DFT results

Ge substituting for P (next to 4 Al) in GaAl5N4P2 [P3m1] (1 in 8) was studied in DFT (PBEsol) (remark: doubtful), where its substitution energy equals 1.50 eV.